Calculated properties

An In atom (bonded to 5 O; to 6 O without the defect; 3.93 Å from the defect) at an O vacancy holding two H (charge 0; as two H on metals; the missing O was bonded to 1 In, 1 Ga and 1 Zn; nearest metals Zn at 2.1 Å, In at 2.1 Å, Zn at 2.7 Å, Ga at 3.0 Å and Ga at 3.1 Å) in melt-quenched amorphous InGaZnO<sub>4</sub> (quench rate 3 K/ps) was studied in r²SCAN (remark: such values missed their lab check, which had only other elements; a learned potential made the glass; the sign means little, as η is near 1), where its ¹¹⁵In quadrupole coupling C_Q (eQV_zz/h) equals -299 MHz and its electric-field-gradient (EFG) asymmetry η equals 0.92.
An In atom (bonded to 6 O; 2.85 Å from the defect) at interstitial H (charge -1; as a hydroxyl; nearest metals In at 2.4 Å, Zn at 2.5 Å, In at 2.5 Å, In at 2.8 Å and In at 2.9 Å) in a-InGaZnO (In:Ga:Zn = 4:1:1) was studied in LAK on r2SCAN geometries (remark: such values missed their lab check, which had only other elements; a learned potential made the glass; metals trap two of the electrons, and in HSE06 such forms are almost never as stable as charge +1; includes a lasting rearrangement of the glass), where its ¹¹⁵In quadrupole coupling C_Q (eQV_zz/h) equals -254 MHz.
Within r²SCAN, an In atom (with a share of the trapped electrons; neighbours O at 2.06, 2.07, 2.18 and 2.18 Å; nearest metal In at 2.72 Å; 2.48 Å from the defect) at interstitial H (charge -1; as a hydroxyl; nearest metals Ga at 2.3 Å, In at 2.5 Å, In at 2.5 Å, In at 2.8 Å and Ga at 2.9 Å) in a-InGaZnO (In:Ga:Zn = 3:1:1) (remark: such values missed their lab check, which had only other elements; a learned potential made the glass; it may ionize in a larger cell; metals trap two of the electrons, and in HSE06 such forms are almost never as stable as charge +1; includes a lasting rearrangement of the glass) is found to have a ¹¹⁵In quadrupole coupling C_Q (eQV_zz/h) of -201 MHz and an electric-field-gradient (EFG) asymmetry η of 0.81.
An In atom (bonded to 4 O; 3.56 Å from the defect) at interstitial H (charge +1; as a hydroxyl; nearest metals Zn at 2.3 Å, In at 2.5 Å, Zn at 2.6 Å, In at 2.7 Å and Zn at 3.2 Å) in a-InGaZnO (In:Ga:Zn = 1:1:2) was studied in HSE06 on r2SCAN geometries (remark: such values missed their lab check, which had only other elements; a learned potential made the glass), where its ¹¹⁵In quadrupole coupling C_Q (eQV_zz/h) equals -378 MHz.
An In atom (bonded to 5 O at 2.08 to 2.17 Å) in a-InGaZnO (In:Ga:Zn = 5:1:3) (defect-free, quenched sample 2) was studied in LAK on r2SCAN geometries (remark: such values missed their lab check, which had only other elements; a learned potential made the glass; the sign means little, as η is near 1), where its ¹¹⁵In quadrupole coupling C_Q (eQV_zz/h) equals -214 MHz.
An In atom (bonded to 6 O; 2.44 Å from the defect) at interstitial H (charge +1; as a hydroxyl; nearest metals In at 2.4 Å, In at 2.4 Å, In at 2.8 Å, In at 2.9 Å and In at 3.3 Å) in amorphous In2O3 was studied in r²SCAN (remark: such values missed their lab check, which had only other elements; a learned potential made the glass), where its ¹¹⁵In quadrupole coupling C_Q (eQV_zz/h) equals -103 MHz and its electric-field-gradient (EFG) asymmetry η equals 0.52.
Within HSE06 on r2SCAN geometries, an In atom (bonded to 5 O at 2.04 to 2.25 Å) in amorphous In-Ga-Zn oxide (In:Ga:Zn = 10:1:1) (defect-free, quenched sample 4) (remark: such values missed their lab check, which had only other elements; a learned potential made the glass) is found to have a ¹¹⁵In quadrupole coupling C_Q (eQV_zz/h) of 408 MHz.
Within LAK on r2SCAN geometries, an In atom (bonded to 4 O; 2.60 Å from the defect) at interstitial H (charge -1; as a hydroxyl; nearest metals In at 2.6 Å, In at 2.8 Å, In at 2.8 Å, In at 2.9 Å and Ga at 3.0 Å) in amorphous In-Ga oxide (In:Ga = 3:1) (remark: such values missed their lab check, which had only other elements; a learned potential made the glass; the structure isn't a minimum in HSE06; it may ionize in a larger cell; metals trap two of the electrons, and in HSE06 such forms are almost never as stable as charge +1; includes a lasting rearrangement of the glass) is found to have a ¹¹⁵In quadrupole coupling C_Q (eQV_zz/h) of -252 MHz.
An In atom (bonded to 5 O; 3.70 Å from the defect) at interstitial H (charge +1; as a hydroxyl; nearest metals Ga at 2.3 Å, Ga at 2.5 Å, Zn at 2.7 Å, Ga at 3.3 Å and In at 3.3 Å) in a-InGaZnO (In:Ga:Zn = 2:1:2) was studied in r²SCAN (remark: such values missed their lab check, which had only other elements; a learned potential made the glass; includes a lasting rearrangement of the glass), where its ¹¹⁵In quadrupole coupling C_Q (eQV_zz/h) equals -184 MHz and its electric-field-gradient (EFG) asymmetry η equals 0.69.
An In atom (bonded to 5 O; to 6 O without the defect; 2.92 Å from the defect) at interstitial H (charge -1; as H on metal; nearest metals Zn at 1.6 Å, Zn at 1.7 Å, In at 2.9 Å, In at 3.1 Å and Zn at 3.3 Å) in amorphous In-Ga-Zn oxide (In:Ga:Zn = 2:1:3) was studied in LAK on r2SCAN geometries (remark: such values missed their lab check, which had only other elements; a learned potential made the glass; usually not the lowest form at this charge; the sign means little, as η is near 1), where its ¹¹⁵In quadrupole coupling C_Q (eQV_zz/h) equals -151 MHz.
Within r²SCAN, an In atom (bonded to 6 O at 2.09 to 2.32 Å) in a-InGaZnO (In:Ga:Zn = 3:1:2) (defect-free, quenched sample 7) (remark: such values missed their lab check, which had only other elements; a learned potential made the glass) is found to have a ¹¹⁵In quadrupole coupling C_Q (eQV_zz/h) of 233 MHz and an electric-field-gradient (EFG) asymmetry η of 0.47.
An In atom (neighbours O at 2.15, 2.17, 2.27, 2.28 and 2.31 Å; H at 1.80 Å; nearest metal In at 3.04 Å; 1.8 Å from the defect) at interstitial H (charge -1; as H on metal; nearest metals In at 1.8 Å, Zn at 2.3 Å, In at 2.8 Å, Zn at 3.0 Å and Zn at 3.1 Å) in a-InGaZnO (In:Ga:Zn = 4:2:3) was studied in r²SCAN (remark: such values missed their lab check, which had only other elements; a learned potential made the glass; usually not the lowest form at this charge; the sign means little, as η is near 1), where its ¹¹⁵In quadrupole coupling C_Q (eQV_zz/h) equals 230 MHz and its electric-field-gradient (EFG) asymmetry η equals 0.90.
Within LAK on r2SCAN geometries, an In atom (bonded to 6 O; 2.69 Å from the defect) at interstitial H (charge -1; as a hydroxyl; nearest metals In at 2.6 Å, In at 2.7 Å, Zn at 2.8 Å, Ga at 2.8 Å and Zn at 3.2 Å) in a-InGaZnO (In:Ga:Zn = 2:1:1) (remark: such values missed their lab check, which had only other elements; a learned potential made the glass; it may ionize in a larger cell; metals trap two of the electrons, and in HSE06 such forms are almost never as stable as charge +1) is found to have a ¹¹⁵In quadrupole coupling C_Q (eQV_zz/h) of 286 MHz.
Within r²SCAN, an In atom (bonded to 6 O; 3.74 Å from the defect) at an O vacancy holding one H (charge -1; as H on metal; the missing O was bonded to 1 In and 3 Zn; nearest metals In at 1.4 Å, Zn at 1.8 Å, Zn at 2.1 Å, Zn at 2.7 Å and Zn at 3.3 Å) in a-InZnO (In:Zn = 1:3) (remark: such values missed their lab check, which had only other elements; a learned potential made the glass; it may ionize in a larger cell; metals trap two of the electrons, and in HSE06 such forms are almost never as stable as charge +1) is found to have a ¹¹⁵In quadrupole coupling C_Q (eQV_zz/h) of 70 MHz and an electric-field-gradient (EFG) asymmetry η of 0.67.
Within HSE06 on r2SCAN geometries, an In atom (bonded to 5 O; to 6 O without the defect; 2.74 Å from the defect) at interstitial H (charge -1; as a hydroxyl; nearest metals Ga at 2.4 Å, In at 2.6 Å, In at 2.7 Å, Ga at 2.8 Å and Ga at 2.9 Å) in a-InGaO (In:Ga = 1:1) (remark: such values missed their lab check, which had only other elements; a learned potential made the glass; the structure isn't a minimum in HSE06; metals trap two of the electrons, and in HSE06 such forms are almost never as stable as charge +1; includes a lasting rearrangement of the glass) is found to have a ¹¹⁵In quadrupole coupling C_Q (eQV_zz/h) of -319 MHz.
Within LAK on r2SCAN geometries, an In atom (bonded to 6 O; 3.41 Å from the defect) at interstitial H (charge +1; as a hydroxyl; nearest metals Ga at 2.3 Å, Ga at 2.5 Å, Ga at 2.5 Å, In at 2.6 Å and Zn at 3.0 Å) in a-InGaZnO (In:Ga:Zn = 2:2:1) (remark: such values missed their lab check, which had only other elements; a learned potential made the glass) is found to have a ¹¹⁵In quadrupole coupling C_Q (eQV_zz/h) of 155 MHz.